Task: estimate the DFT-r2SCAN result for Ca2Pd4SiGeP2 (Amm2).
Answer: density of states within about 0.2 eV of the Fermi level 0.392 states/eV per atom, shear modulus (Hill average) 43.39 GPa, Young's modulus (Hill average) 115.5 GPa, Poisson's ratio (Hill average) 0.331, longitudinal speed of sound in a polycrystal 5.176 km/s and transverse speed of sound in a polycrystal 2.600 km/s

Task: estimate the DFT-r2SCAN result for La2PdZnAs2O2 (P-4m2) (+2.4% biaxial strain in the (110) plane, other dimensions held).
Answer: mean distance to the nearest neighbour 2.482 Å, shortest distance from As to its first shell of neighbours 2.561 Å and longest distance from As to its first shell of neighbours 2.561 Å

Task: estimate the DFT-r2SCAN result for ZrGe (Cmcm).
Answer: bulk modulus 131 GPa

Task: estimate the DFT-PBEsol result for Na6H4IBr (C2/m).
Answer: shear modulus (Hill average) 10.46 GPa, Young's modulus (Hill average) 26.61 GPa, Poisson's ratio (Hill average) 0.272, longitudinal speed of sound in a polycrystal 3.678 km/s and transverse speed of sound in a polycrystal 2.060 km/s